Computed values

Formula & Space group & Case & Method & Remark & Result \\
\hline
LaBiCu2O4 & P-3m1 & - & SevenNet-l3i5 (machine-learned potential) & - & shear modulus (Hill average) 22.51 GPa; Young's modulus (Hill average) 63.08 GPa; elastic constant C11 138.9 GPa; elastic constant C12 70.73 GPa; elastic constant C13 87.62 GPa; elastic constant C33 223.7 GPa \\
HfTi3C3Si & No. 160 & [0001] axis strained by +1%, remaining dimensions unchanged & PET-OMAD-S (machine-learned potential) & - & energy relative to the unstrained cell 1.280 meV/atom; uniaxial stress, positive in tension 3.305 GPa \\
NbMo2Pt2Al4 intermetallic & No. 21 & under 4 GPa & SG4 & - & density of states within about 0.2 eV of the Fermi level 0.790 states/eV per atom \\
Sb4SSe5 & No. 12 & (001) plane strained biaxially by -1.2% & HSE06 & - & density of states within about 0.2 eV of the Fermi level 0.058 states/eV per atom \\
Hf4NbWSe6Te6 & No. 1 & - & rVV10 & - & formation energy -0.74 eV per atom \\
thallium nickel aluminum fluoride TlNiAlF6 & No. 149 & (0001) plane strained biaxially by +1.2% & HSE06 & doubtful: two programs disagree under PBEsol & calculated band gap 5.85 eV \\
TaW3C2N2 & No. 8 & +0.8% strain applied along the [001] axis & PBEsol & - & volume 10.4 Å³ per atom \\
B1 zinc(II) oxide & - & +1.5% strain applied along the [001] axis & rigid-ion Morse (force field) & - & energy relative to the unstrained cell 1.502 meV/atom; uniaxial stress, positive in tension 3.418 GPa \\